First-principles data

orthorhombic Ba₂Zn₃ (Immm) by r²SCAN => mean Bader charge (Ba) 1.05 e, mean Bader charge (Zn) -0.70 e
monoclinic SrCa₇Mn₅Ti₃O₂₄ (Cm) by r²SCAN+U => mean Bader basin volume (Sr) 14.4 Å³, mean Bader basin volume (Ca) 11.3 Å³, mean Bader basin volume (Mn) 6.6 Å³, mean Bader basin volume (Ti) 6.5 Å³, mean Bader basin volume (O) 11.9 Å³
tetragonal SrPd₄Ag₈ (I4/mmm) by r²SCAN => nearest neighbours (Pd–Ag) 2.72 Å, nearest neighbours (Ag–Ag) 2.82 Å, nearest neighbours (Sr–Ag) 3.26 Å
orthorhombic ScNiRuIn (Pmmm) by r²SCAN => bulk modulus 151 GPa
monoclinic WO₂(TeO₃) (Cc) by r²SCAN => elastic constant (C46) -11.1 GPa
tetragonal Sc₅AsP₄ (I4/m) by r²SCAN => interband ε2 (0.5 eV) 2.6, interband ε2 (0.75 eV) 0.58, interband ε2 (1 eV) 4.3, interband ε2 (1.25 eV) 16, interband ε2 (1.5 eV) 16, interband ε2 (2 eV) 14
monoclinic Sr₄PdIn (C2/c) by r²SCAN => states at the Fermi level 0.61 per eV per atom
Y3MgFe (C2/m) by r²SCAN (remark: metallic, and in good metals electrons carry most of the heat) => bulk over shear modulus 2.18, longitudinal sound speed 3.99 km/s, transverse sound speed 2.13 km/s, mean sound speed 2.38 km/s, Debye temperature 235 K, minimum lattice thermal conductivity 0.51 W/(m K)
tetragonal MnNiRhSn (I4̄m2) by r²SCAN => net moment 1.20 μB/atom; vs expt.: MnNiRhSn (L2_1 Heusler, Fm-3m): saturation moment per atom = 1.01 μB
Cs3NaZn2F8 (P-3m1) by r²SCAN => hole mass (in the ab plane) 18 m_e, hole mass (along c) 15 m_e
Sr3MnO5 (I4/mcm) by r²SCAN+U shifted to the HSE06 gap => refractive index at long wavelengths 1.98, electronic permittivity 3.93, refractive index at 589 nm 2.07, birefringence at long wavelengths 0.098, birefringence at 589 nm 0.113, Abbe number 10
monoclinic RhCu₃ (C2/m) by r²SCAN => states at the Fermi level 0.52 per eV per atom
monoclinic MnPd₈Pt₂ (C2/m) by r²SCAN => volume 14.9 Å³/atom
monoclinic Sr₄GeN₄ (P2₁/c) by r²SCAN => electron mass (along c) 0.28 m_e, electron mass (along b) 0.37 m_e, electron mass (normal to the bc plane) 0.39 m_e
monoclinic Tl₂CeS₃ (C2/m) by r²SCAN+rVV10 => energy of formation -1.25 eV/atom
hexagonal TaWSe₄ (P6̄m2) by r²SCAN+rVV10 => states at the Fermi level 0.26 per eV per atom
rhombohedral Li₄Pu₃SbS₈ (R3̄m) by r²SCAN shifted to the HSE06 gap => refractive index at long wavelengths 2.54, electronic permittivity 6.45, refractive index at 589 nm 2.78, birefringence at long wavelengths 0.250, birefringence at 589 nm 0.370, onset of direct absorption at 1 per μm 2.39 eV
Rb3AgPd2F9 (P-3m1) by r²SCAN => plasma frequency 0.70 eV, rms Fermi velocity 1.20 ×10⁵ m/s, resistivity times mean free path 135 ×10⁻¹⁶ Ω m², lowest plasma frequency 0.26 eV, highest plasma frequency 0.83 eV, resistivity times mean free path along best axis 96.2 ×10⁻¹⁶ Ω m²
CaLaPd6 (P-6m2) by r²SCAN => mean interband ε2 from 800 to 2500 nm 25
monoclinic Rb₂Ce₂MgSe₆ (C2/m) by r²SCAN+rVV10 shifted to the HSE06 gap => calculated onset above band gap 0.15 eV, onset of direct absorption at 10 per μm 2.29 eV, direct absorption at 589 nm 0.20 per μm, efficiency of an ideal solar cell 0.5 μm thick by direct absorption 18.2 %
NaTlBeCl4 (P21/m) by r²SCAN shifted to the HSE06 gap+SOC => refractive index at long wavelengths 1.81, electronic permittivity 3.27, refractive index at 589 nm 1.84, birefringence at long wavelengths 0.051, birefringence at 589 nm 0.057, Abbe number 32
monoclinic CaNi₃ZnAl (P2/m) by r²SCAN => width of hyperbolic range 0.00 eV, mean interband ε2 from 800 to 2500 nm 37
Mg4AgAu15 (P4/mmm) by r²SCAN => interband ε2 (0.5 eV) 62, interband ε2 (0.75 eV) 30, interband ε2 (1 eV) 13, interband ε2 (1.25 eV) 7.0, interband ε2 (1.5 eV) 4.5, interband ε2 (2 eV) 5.2
hollandite-type KIr₄O₈ (C2/m) by r²SCAN => energy of formation -0.98 eV/atom